First-principles data

According to evGW0@r²SCAN, CoSI [C2/m] has a calculated band gap of 1.33 eV. At the DFT-r2SCAN level, the (11-20) surface of Ta4AuSiC2 [P-6m2] (6.3 Å film) shows a calculated band gap of 0.00 eV.